According to Boltzmann equation in r2SCAN, with Cu's mass set to 200.6, tetragonal CuGaSe$_{4}$Si (I$\bar{4}$, no. 82) (temperature: 300, mass of: Cu, mass: 200.6) has a share of the lattice thermal conductivity that is tunnelling between modes at 300 K by the Boltzmann equation in r2SCAN, with one element's mass changed of 1.82 %, a share of the heat-carrying phonons' scattering that is by four-phonon collisions at 300 K by the Boltzmann equation in r2SCAN, with one element's mass changed of 9.6 %, a free path beyond which half of the heat is carried at 300 K by the Boltzmann equation in r2SCAN, with one element's mass changed of 206.7 nm, a lattice thermal conductivity along a at 300 K by the Boltzmann equation in r2SCAN, with one element's mass changed of 3.76 W/(m K), a lattice thermal conductivity along b at 300 K by the Boltzmann equation in r2SCAN, with one element's mass changed of 3.76 W/(m K) and a lattice thermal conductivity along c at 300 K by the Boltzmann equation in r2SCAN, with one element's mass changed of 4.43 W/(m K).
According to Boltzmann equation in r2SCAN, with Cu's mass set to 27, chalcopyrite AlCuS$_{2}$ (I$\bar{4}$2d, no. 122) (temperature: 300, mass of: Cu, mass: 27.0) has a share of the lattice thermal conductivity that is tunnelling between modes at 300 K by the Boltzmann equation in r2SCAN, with one element's mass changed of 1.00 %, a share of the heat-carrying phonons' scattering that is by four-phonon collisions at 300 K by the Boltzmann equation in r2SCAN, with one element's mass changed of 13.0 %, a free path beyond which half of the heat is carried at 300 K by the Boltzmann equation in r2SCAN, with one element's mass changed of 202.0 nm, a lattice thermal conductivity along a at 300 K by the Boltzmann equation in r2SCAN, with one element's mass changed of 12.64 W/(m K), a lattice thermal conductivity along b at 300 K by the Boltzmann equation in r2SCAN, with one element's mass changed of 12.64 W/(m K) and a lattice thermal conductivity along c at 300 K by the Boltzmann equation in r2SCAN, with one element's mass changed of 13.44 W/(m K).